First-principles data

## Au at the Σ5 (001) twist grain boundary in fcc Cu, substituting for Cu 1.1 Å from the boundary plane, one solute atom per 0.64 nm²
r²SCAN results
remark: this method missed its lab check
segregation energy from substitutional solution in bulk copper (negative when the solute is bound): -0.28 eV

## amorphous HfO₂ with a surface OH density of 6.7 nm⁻², band of the umbrella of CH3 bonded to Si (3 modes per cell) at the reacting site after the step O-H* + SiMe3(NMe2) → O-SiMe3* + HNMe2, cell covering 1.2 square nanometres
PBEsol results
remark: not checked against measurements; one small patch, and a learned potential made the glass; the product may have lower forms
IR band intensity per simulation cell (electric field along the surface normal): 34 km/mol